According to r²SCAN, magnesium manganese nickel oxide (Mg6MnNiO8) [P4/mmm] has a maximum spin magnetic moment on a single atom of 4.450 μB.

At the LAK level, EuIn2Al2 intermetallic [Imm2] shows a maximum spin magnetic moment on a single atom of 6.464 μB.